First-principles data

MoPt2Te6 in C2/m / HSE06 / magnetization M: 0.28 Bohr magnetons per atom
strontium aluminum tantalate (Sr2AlTaO6) in P4/mmm, input structure: variant 1 in space group P4/mmm / HSE06+BSE / refractive index at 589 nm including excitonic effects: 2.102
Na2TeCl4Br2 in I4/mmm / PET-OMAD-S (machine-learned potential) / lowest ω_opt(Γ) (< 0 if imaginary): -77.35 cm⁻¹
Hf2LuCo9 in R-3m / PET-OMat-S (machine-learned potential) / C44: 63.74 GPa / polycrystalline Poisson's ratio ν (Hill average): 0.309 / longitudinal wave speed cL in a polycrystal: 4.607 km s⁻¹ / aggregate shear-wave velocity VS: 2.421 km s⁻¹ / Debye temperature from elastic constants: 340.8 K
ordered Mg0.5Zn0.5HfPt2 in R-3m, [0001] axis strained uniaxially by -1.2% / r2SCAN / mean lateral strain ε_lat: 0.408 %
TaAu3 in P-6m2 / PBEsol / formation energy: -0.03 eV atom⁻¹
C2MgN2Se2 in P21/c / HSE12s / theoretical smallest valence-to-conduction band gap at the same k-point: 4.459 eV
Rb3SbO4 in Imm2, with the lattice vectors of Cs3SbO4 / PBEsol / hole effective mass (harmonic mean over directions): 3.959 mₑ
Ag2CoAl3 in P4/mmm / r2SCAN / magnetization M: 0.15 Bohr magnetons per atom
Zr3In2Ga in P4/mmm, [100] axis strained uniaxially by -0.75% / GAM / cell volume per atom: 21.2 Å³/atom
LaLu2Co2B2O3 in I4/mmm / PET-MAD-S 1.6 (machine-learned potential) / C44: 65.22 GPa / polycrystalline Poisson's ratio ν (Hill average): 0.258 / longitudinal wave speed cL in a polycrystal: 5.181 km s⁻¹ / aggregate shear-wave velocity VS: 2.960 km s⁻¹ / Debye temperature from elastic constants: 424.6 K
Fe3CoPt2 in P2/m, -3.6% biaxial strain in the (010) plane / PBEsol / cell volume per atom: 12.2 Å³/atom